compound & symmetry & case & theory & remark & ionization potential [eV] \\
\hline
Sc2MnNiO6 & P21/c & (010) surface, 5.3 Å film & r²SCAN & not the ground state & 5.8 \\